Computed values

hexagonal magnesium selenide (space group P63mc), on the lattice of MgS; PBE0@PBE; theoretical energy band gap: 4.89 eV; vs experiment: unstrained MgSe (zinc blende, F-43m): band gap 4.05 eV (300 K)